First-principles data

Os$_2$CeB$_2$ (Fddd) was studied in r²SCAN, where its energy of formation equals -0.5 eV per atom. Pd2Pt8In (C2/m) was studied in r²SCAN, where its interband ε2 (0.5 eV) equals 185, its interband ε2 (0.75 eV) equals 105, its interband ε2 (1 eV) equals 66, its interband ε2 (1.25 eV) equals 47, its interband ε2 (1.5 eV) equals 36 and its interband ε2 (2 eV) equals 23.